Calculated properties

r²SCAN+rVV10 with independent particles and r²SCAN+rVV10's gap predicts that KTlTe<sub>3</sub> (space group Imm2) (gap: own, wavelength: 2000, thickness: 500) has an ε<sub>∞</sub> (IPA) of 16.73.
r²SCAN with independent particles and HSE06's gap predicts that R-niobium pentoxide has an ε<sub>∞</sub> (IPA) of 4.49, a V<sub>d</sub> of 25.1, a difference in optical absorption threshold between polarizations of 0.27 eV and an absorption coefficient at 589 nm of 0.00 per μm.
r²SCAN with independent particles and HSE06's gap predicts that Ba2HfSnO6 (space group Fm-3m) has an ε<sub>∞</sub> (IPA) of 3.94, a V<sub>d</sub> of 45.1, a difference in optical absorption threshold between polarizations of 0.00 eV and an absorption coefficient at 589 nm of 0.00 per μm.
r²SCAN with independent particles and optB86b-vdW's gap gives romarchite (tin monoxide) an ε<sub>∞</sub> (IPA) of 7.80 and a difference in optical absorption threshold between polarizations of 0.10 eV.
r²SCAN+D4 with independent particles and r²SCAN+D4's gap predicts that wurtsalt ZnZrN2 (space group P3m1) has an ε<sub>∞</sub> (IPA) of 7.98 and a difference in optical absorption threshold between polarizations of 0.12 eV.
r²SCAN with independent particles and HSE06's gap gives Hg<sub>3</sub>TiTcO<sub>3</sub>F<sub>7</sub> (space group Pc) an ε<sub>∞</sub> (IPA) of 4.79, a difference in optical absorption threshold between polarizations of 0.00 eV, a photovoltaic efficiency limit for an absorber thickness of 500 nm of 14.0 % and an absorption coefficient at 589 nm of 0.00 per μm.
r²SCAN with independent particles and rev-vdW-DF2's gap gives La<sub>2</sub>CBr<sub>2</sub> (space group R-3m) an ε<sub>∞</sub> (IPA) of 8.85 and a difference in optical absorption threshold between polarizations of 0.56 eV.
r²SCAN+rVV10 with independent particles and HSE06's gap gives Hg<sub>3</sub>ZrSe<sub>2</sub>Cl<sub>6</sub> (space group P2<sub>1</sub>/c) an ε<sub>∞</sub> (IPA) of 4.84, a V<sub>d</sub> of 15.5, a difference in optical absorption threshold between polarizations of 0.05 eV and an absorption coefficient at 589 nm of 0.00 per μm.
r²SCAN+rVV10 with independent particles and r²SCAN+rVV10's gap gives germanium telluride (space group Pnma) an ε<sub>∞</sub> (IPA) of 19.07 and a difference in optical absorption threshold between polarizations of 0.09 eV. As measured, GeTe (R3m) has an electronic permittivity of 35 (2e+20 carriers per cm³, p-type).
r²SCAN+rVV10 with independent particles and r²SCAN+rVV10's gap gives AsSeI (space group P2<sub>1</sub>/c) an ε<sub>∞</sub> (IPA) of 10.34 and a difference in optical absorption threshold between polarizations of 0.27 eV.
an independent-particle absorption spectrum (r²SCAN, shifted to HSE06's gap) gives CaBe<sub>2</sub>P<sub>2</sub> (space group P-3m1) an ε<sub>∞</sub> (IPA) of 8.38, an independent-particle birefringence Δn in the long-wavelength limit of 0.125, a static refractive index in the independent-particle approximation of 2.90, a difference in optical absorption threshold between polarizations of 0.07 eV and a computed optical absorption edge minus bandgap of 1.18 eV.
r²SCAN+rVV10 with independent particles and G0W0's gap gives MgTeCl<sub>6</sub> (space group R-3) an ε<sub>∞</sub> (IPA) of 3.47, a V<sub>d</sub> of 29.1, a difference in optical absorption threshold between polarizations of 0.02 eV, a photovoltaic efficiency limit for an absorber thickness of 500 nm of 0.0 % and an absorption coefficient at 230 nm of 0.00 per μm.